Simulation summary

compound	space group	method	remark	energy of mixing from LiHSe and NaHSe in the Cc structure [meV/atom]
Li₃NaH₄Se₄	C2	r2SCAN+D3(BJ)	doubtful: it includes the strain energy of another functional's geometry	6.318